Simulation summary

crystal & space group & case & functional & result \\
\hline
ZrPt3S4Se4 & P3m1 & at 1 GPa & r2SCAN+D3(BJ) & mean density of states in a window of roughly ±0.4 eV centred on EF 0.135 states/eV per atom \\
Ge5Si7C4 & Pm & +2% uniaxial strain along [001], other dimensions held & GFN1-xTB (tight binding) & mean density of states in a window of roughly ±0.4 eV centred on EF 0.090 states/eV per atom \\
WMo2O8 & P-3m1 & - & mTASK & mean density of states in a window of roughly ±0.4 eV centred on EF 0.259 states/eV per atom \\
Cu2GeTe3 & Fdd2 & - & DFT (PBEsol) & mean density of states in a window of roughly ±0.4 eV centred on EF 0.267 states/eV per atom; energy relative to the Cc phase 1.12 meV/atom \\
Al6PSb5 & Pmmm & P = 4.5 GPa & DFT (PBEsol) & mean density of states in a window of roughly ±0.4 eV centred on EF 0.465 states/eV per atom \\
Cs3WO8 & I-42m & - & DFT (PBEsol) & mean density of states in a window of roughly ±0.4 eV centred on EF 0.379 states/eV per atom \\
Pd2B & I4/mcm & - & DFT (PBEsol) & mean density of states in a window of roughly ±0.4 eV centred on EF 0.386 states/eV per atom \\
Ti3O & R32 & at 8 GPa & MS-PBEl & mean density of states in a window of roughly ±0.4 eV centred on EF 0.649 states/eV per atom \\
Co3Cu2AgSb6 & R-3 & - & OFR2 & mean density of states in a window of roughly ±0.4 eV centred on EF 0.634 states/eV per atom \\
TiNbC & P3m1 & P3m1 order with 50% unlike pairs & DFT (PBEsol) & mean density of states in a window of roughly ±0.4 eV centred on EF 0.790 states/eV per atom; ΔE relative to the P-3m1 ordered structure (12% unlike pairs) 4.724 meV/atom \\
Mg8Pd2Ag4SnSi & C2/m & P = 3 GPa & r2SCAN meta-GGA & mean density of states in a window of roughly ±0.4 eV centred on EF 0.264 states/eV per atom \\
WAlO4 & Pmmm & - & vdW-DF2 & mean density of states in a window of roughly ±0.4 eV centred on EF 0.210 states/eV per atom \\